DFT results

Formula, System, Theory, Remark, Result
"O as an interstitial at the interface of NiSi2(111) on Si(111), type B", 1.95×10¹⁴ per cm², HSE06, an idealized interface; the same calculation in r2SCAN failed its lab check, "interface segregation energy E_seg with respect to bulk Si 0.10 eV; E_seg (relative to bulk NiSi2) -1.37 eV; partition energy ΔE_part (NiSi2 − Si) 1.47 eV; electron barrier change due to interface doping, ΦBn(doped) − ΦBn(clean) -0.03 eV"
tin substituted for aluminum or gallium at the interface between AlAs and the GaAs(001) substrate, areal density 0.78 × 10¹⁴ cm⁻², r2SCAN, -, E_seg (relative to bulk GaAs) 0.07 eV; E_seg (relative to bulk AlAs) -0.01 eV
Te substituting for Ge or Si at the Si0.5Ge0.5/Si(110) heterointerface, areal density 1.19 × 10¹⁴ cm⁻², r2SCAN, the alloy is an ordered stand-in, interface segregation energy E_seg with respect to bulk Si -0.02 eV; E_seg (relative to bulk Si0.5Ge0.5) 0.00 eV; partition energy ΔE_part (Si0.5Ge0.5 − Si) -0.02 eV
fluorine in an interstitial site at the dimer-containing SiO2/Si(001) interface, areal density 1.69 × 10¹⁴ cm⁻², HSE06, a lone dopant may differ; an idealized interface; this method failed its lab check, interface segregation energy E_seg with respect to bulk Si -1.96 eV; upward shift of the SiO2 band edges relative to silicon caused by the dopant -0.12 eV
Sn in place of Ge or Si at the interface of Ge on Si(110), 1.59×10¹⁴ per cm², HSE06, -, interface segregation energy E_seg with respect to bulk Si 0.00 eV; interface segregation energy E_seg with respect to bulk Ge -0.03 eV; E(impurity in Ge) − E(impurity in Si) 0.03 eV; change in band offsets (germanium relative to silicon) -0.01 eV
Se in place of Si at the interface of NiSi2(110) on Si(110), 1.59×10¹⁴ per cm², r2SCAN, an idealized interface; this method failed its lab check, "interface segregation energy E_seg with respect to bulk Si -1.18 eV; E_seg (relative to bulk NiSi2) -1.22 eV; partition energy ΔE_part (NiSi2 − Si) 0.05 eV; electron barrier change due to interface doping, ΦBn(doped) − ΦBn(clean) -0.11 eV"
NiSi2(001)/Si(001) junction with Ir replacing Ni at the interface, areal density 0.84 × 10¹⁴ cm⁻², r2SCAN, an idealized interface; this method failed its lab check, "E_seg (relative to bulk NiSi2) 0.17 eV; electron barrier change due to interface doping, ΦBn(doped) − ΦBn(clean) 0.00 eV"
Se in place of Si at the interface of TiSi(010) on Si(110), 1.59×10¹⁴ per cm², r2SCAN, the contact is strongly strained; an idealized interface; this method failed its lab check, interface segregation energy E_seg with respect to bulk Si -2.30 eV; E_seg (relative to bulk TiSi) -1.64 eV; partition energy ΔE_part (TiSi − Si) -0.66 eV
"boron-doped NiSi2/Si(111) interface of type B, with the dopant on Si sites", areal density 0.49 × 10¹⁴ cm⁻², r2SCAN, an idealized interface; this method failed its lab check, interface segregation energy E_seg with respect to bulk Si -0.15 eV; E_seg (relative to bulk NiSi2) -0.77 eV
Cu as an interstitial at the interface of Ge on Si(111), 1.95×10¹⁴ per cm², r2SCAN, another sort of site lies lower, interface segregation energy E_seg with respect to bulk Si 0.01 eV; interface segregation energy E_seg with respect to bulk Ge -0.59 eV; E(impurity in Ge) − E(impurity in Si) 0.60 eV
Al_Si at the MoSi2(110)/Si(001) interface, areal density 1.12 × 10¹⁴ cm⁻², HSE06, an idealized interface; the same calculation in r2SCAN failed its lab check, "interface segregation energy E_seg with respect to bulk Si -1.69 eV; E_seg (relative to bulk MoSi2) -0.47 eV; partition energy ΔE_part (MoSi2 − Si) -1.22 eV; electron barrier change due to interface doping, ΦBn(doped) − ΦBn(clean) -0.03 eV"
"SiO2/Si(001):Ga_Si, interface site, graded model", areal density 0.42 × 10¹⁴ cm⁻², r2SCAN, an idealized interface; this method failed its lab check, interface segregation energy E_seg with respect to bulk Si -0.09 eV
magnesium substituted for gallium or indium at the interface between In0.5Ga0.5As and the InP(001) substrate, areal density 1.43 × 10¹⁴ cm⁻², r2SCAN, -, E_seg (relative to bulk InP) -0.13 eV; E_seg (relative to bulk In0.5Ga0.5As) 0.07 eV; site-energy difference ΔE (In0.5Ga0.5As interior − InP interior) -0.20 eV
Bi in place of Si at the interface of TiSi(111) on Si(001), 0.56×10¹⁴ per cm², r2SCAN, the reference site may not be converged; an idealized interface; this method failed its lab check, interface segregation energy E_seg with respect to bulk Si -0.96 eV; E_seg (relative to bulk TiSi) -2.47 eV
F interstitial at the NiSi(100)/Si(111) interface, areal density 1.3 × 10¹⁴ cm⁻², HSE06, another sort of site lies lower; the contact is strongly strained; an idealized interface; the same calculation in r2SCAN failed its lab check, interface segregation energy E_seg with respect to bulk Si -1.35 eV; E_seg (relative to bulk NiSi) -2.93 eV; partition energy ΔE_part (NiSi − Si) 1.58 eV
Tl replacing Ge or Si at the interface between Ge and the Si(110) substrate, areal density 1.59 × 10¹⁴ cm⁻², HSE06, -, interface segregation energy E_seg with respect to bulk Si -0.36 eV; interface segregation energy E_seg with respect to bulk Ge 0.04 eV; E(impurity in Ge) − E(impurity in Si) -0.40 eV
Zn substituting for Ga at the As-terminated ErAs(001)/GaAs(001) interface, areal density 1.56 × 10¹⁴ cm⁻², HSE06, an idealized interface; the same calculation in r2SCAN failed its lab check on Si and Ge, E_seg (relative to bulk GaAs) -0.10 eV
Se_Si at the Er3Si5(0001)/Si(111) interface, areal density 0.65 × 10¹⁴ cm⁻², r2SCAN, an idealized interface; this method failed its lab check, "interface segregation energy E_seg with respect to bulk Si -1.68 eV; E_seg (relative to bulk Er3Si5) 1.39 eV; electron barrier change due to interface doping, ΦBn(doped) − ΦBn(clean) -0.01 eV"
"interfacial bismuth impurity on silicon lattice sites, CoSi2(001) on Si(001), with half a monolayer of cobalt", areal density 1.69 × 10¹⁴ cm⁻², HSE06, the contact is strongly strained; the reference site may not be converged; an idealized interface; the same calculation in r2SCAN failed its lab check, interface segregation energy E_seg with respect to bulk Si -1.20 eV; E_seg (relative to bulk CoSi2) -2.29 eV; partition energy ΔE_part (CoSi2 − Si) 1.09 eV
Pt in place of Ni at the interface of NiSi(100) on Si(111), 1.3×10¹⁴ per cm², HSE06, the contact is strongly strained; an idealized interface; the same calculation in r2SCAN failed its lab check, E_seg (relative to bulk NiSi) -0.62 eV
interstitial lithium at the interface of Si0.5Ge0.5 grown on (001)-oriented silicon, areal density 1.69 × 10¹⁴ cm⁻², HSE06, the alloy is an ordered stand-in, interface segregation energy E_seg with respect to bulk Si -0.06 eV; E_seg (relative to bulk Si0.5Ge0.5) 0.00 eV; partition energy ΔE_part (Si0.5Ge0.5 − Si) -0.06 eV
B substituting for Ge or Si at the Si0.5Ge0.5/Si(001) heterointerface, areal density 1.69 × 10¹⁴ cm⁻², r2SCAN, the alloy is an ordered stand-in, interface segregation energy E_seg with respect to bulk Si -0.17 eV; E_seg (relative to bulk Si0.5Ge0.5) 0.05 eV; partition energy ΔE_part (Si0.5Ge0.5 − Si) -0.22 eV
Sb substituting for Si at the Al(001)/Si(001) interface, areal density 0.42 × 10¹⁴ cm⁻², r2SCAN, the contact is strongly strained; the reference site may not be converged; an idealized interface; this method failed its lab check, interface segregation energy E_seg with respect to bulk Si -0.94 eV
P_Si at the PdSi(001)/Si(111) interface, areal density 1.3 × 10¹⁴ cm⁻², r2SCAN, a nearly equal site gives another shift; the reference site may not be converged; an idealized interface; this method failed its lab check, interface segregation energy E_seg with respect to bulk Si -0.69 eV; E_seg (relative to bulk PdSi) -0.97 eV; partition energy ΔE_part (PdSi − Si) 0.28 eV